Task: estimate the vdW-DF-cx result for the point defect Zn_Nb in cubic perovskite BaNbO3 (1 out of 8) (remark: doubtful).
Answer: density of states within about 0.4 eV of the Fermi level 0.286 states/eV per atom

Task: estimate the LAK result for the point defect Sn_As in monoclinic As2S5 (diarsenic pentasulfide) (C2/c, #15) (1 out of 8).
Answer: net spin moment of the cell 1 μB and largest spin moment on one atom 0.277 μB